- Al5As4P(010) (space group Cm), 8.0 Å film: PBEsol+D3 (remark: doubtful: it includes the strain energy of another functional's geometry) specific surface energy 1.03 J m-2
- Ni (space group Fm-3m), (110) surface, 3.7 Å film: MEAM (force field) specific surface energy 2.10 J m-2 [lab value: Ni (Fm-3m): mean surface energy 1.86 J/m²]
- PdSnTh(110) (space group F-43m), 7.1 Å film: r2SCAN specific surface energy 1.43 J m-2
- reidite (zirconium silicate), (001) face, 8.0 Å film: rigid-ion Morse (force field) specific surface energy 1.72 J m-2
- alpha-titanium(0001), 4.6 Å film: PW91 (remark: doubtful: it includes the strain energy of another functional's geometry) specific surface energy 1.83 J m-2 [lab value: Ti (P63/mmc): mean surface energy 1.7 J/m²]
- BGaNSb(11-20) (space group P3m1), 3.4 Å film: PET-OMAD-S (machine-learned potential) specific surface energy 0.19 J m-2
- zincblende gallium phosphide(110) (space group F-43m), 5.8 Å film: PBE+D3(BJ) (remark: doubtful: it includes the strain energy of another functional's geometry) specific surface energy 1.10 J m-2 [lab value: surface energy 1.9 J/m² (zinc-blende, (110) face)]
- CdSeTeZn(11-20) (space group R3m), 6.6 Å film: PBE+D3 (remark: doubtful: it includes the strain energy of another functional's geometry) specific surface energy 0.45 J m-2
- CuTi(11-20) (space group P-6m2), 7.9 Å film: EAM (force field) specific surface energy 1.66 J m-2
- Al2PAs (space group R3m), (11-20) surface, 9.9 Å film: revPBE (remark: doubtful: it includes the strain energy of another functional's geometry) specific surface energy 0.69 J m-2
- Co2Ni2Pt(11-20) (space group R3m), 5.1 Å film: EAM (force field) specific surface energy 2.32 J m-2
- PbSe2Sn(100) (space group P4/nmm), 6.5 Å film: PBEsol specific surface energy 0.53 J m-2
- AgCuInPd(11-20) (space group P3m1), 7.6 Å film: PW91 (remark: doubtful: it includes the strain energy of another functional's geometry) specific surface energy 0.75 J m-2
- brookite (titanium dioxide), (010) face, 13.8 Å film: PBEsol specific surface energy 1.04 J m-2 [lab value: TiO2 (brookite, Pbca): mean surface energy 1 J/m² (calorimetry)]
- MoNbSi6W(100) (space group Fmm2), 4.6 Å film: PET-OMat-S (machine-learned potential) specific surface energy 1.90 J m-2
- O4RuV(100) (space group Cmmm), 6.5 Å film: PBEsol specific surface energy 1.08 J m-2